Sn<sub>2</sub>Ge<sub>3</sub>SiN<sub>8</sub> (space group Imm2), neutral nitrogen vacancy defect (next to 2 Ge and 2 Sn), 28-atom cell, from the pure elements | WC (remark: doubtful: it includes the strain energy of another functional's geometry) | E<sub>form</sub> 1.5 eV
ZrV<sub>4</sub>W (space group F-43m), neutral zirconium-on-tungsten antisite defect, 24-atom cell, from the pure elements | HSE06 hybrid DFT (remark: doubtful: it includes the strain energy of another functional's geometry) | E<sub>form</sub> 0.8 eV
SnI<sub>2</sub>O<sub>6</sub>F<sub>2</sub> (space group P2<sub>1</sub>), neutral fluorine vacancy defect (site 2 of 2), 44-atom cell, from the pure elements | rVV10 (remark: doubtful: the cell isn't fully relaxed) | E<sub>form</sub> 4.2 eV
Si<sub>4</sub>C<sub>3</sub>Ge (space group Amm2), neutral germanium vacancy defect, 32-atom cell, from the pure elements | DFT-LDA (remark: doubtful: it includes the strain energy of another functional's geometry) | E<sub>form</sub> -0.6 eV
WMo<sub>2</sub>VSe<sub>8</sub> (space group Pmm2), neutral selenium vacancy defect (next to 1 Mo and 2 V), 24-atom cell, from the pure elements | rVV10 | E<sub>form</sub> 2.3 eV
CuCrO<sub>4</sub> (space group C2/c), neutral oxygen vacancy defect (site 2 of 2), 36-atom cell, from the pure elements | HSE06 hybrid DFT (remark: doubtful: it includes the strain energy of another functional's geometry) | E<sub>form</sub> -2.2 eV
CaH2O2 (space group P-3m1), neutral H vacancy, 45-atom cell, from the pure elements | r2SCAN meta-GGA (remark: doubtful: it includes the strain energy of another functional's geometry) | E<sub>form</sub> 3.0 eV
La2MnIr3Si4 (space group P-4m2), neutral Ir vacancy (4-fold site), 30-atom cell, from the pure elements | DFT (PBEsol) | E<sub>form</sub> 3.0 eV
TiAl<sub>2</sub> (space group P6<sub>3</sub>/mmc), neutral aluminum vacancy defect (site 2 of 2), 36-atom cell, Ti-rich | DFT (PBEsol) | E<sub>form</sub> 0.4 eV
Pt3SnSeS7 (space group Cm), neutral Pt vacancy (site 1 of 3), 24-atom cell, from the pure elements | HSE06+D3(BJ) (remark: doubtful: it includes the strain energy of another functional's geometry) | E<sub>form</sub> 4.1 eV
Cd4Zn2S3Te3 (space group P3m1), neutral O interstitial, 36-atom cell, from the pure elements | SevenNet-0 (machine-learned potential) | E<sub>form</sub> -0.3 eV
SrCaAuSi<sub>3</sub> (space group Fmmm), neutral strontium-on-calcium antisite defect, 24-atom cell, from the pure elements | DFT (PBEsol) | E<sub>form</sub> 0.0 eV